{"compound": "baddeleyite-type HfO2", "system": "substitutional C on the O site (C_O), on the O site with 3 Hf neighbours at a mean 2.08 Å, net spin 0 μB at charge +4 and 1 μB at charge +3, in a metastable form at charge +3", "method": "DD-r²SCAN", "remark": "it has rearranged away from the named sites; the host also self-traps holes; such values missed their lab check", "vertical emission energy for recombination of a valence band hole with the defect in charge state +3 [eV]": 1.73, "Franck-Condon photoionization energy for hole release from charge +4 [eV]": 4.56}